Simulation summary

We ran PET-MAD-S 1.6 (machine-learned potential) on La<sub>3</sub>Cu in Pnma, orthorhombic ((001)-plane biaxial strain: +1.5%) and found that its volume is 30.8 Å³ per atom.
When Zn6STe5 in P3m1 (-3% biaxial strain in the (10-10) plane) is calculated with GGA-PBEsol, the volume is 25.6 Å³ per atom.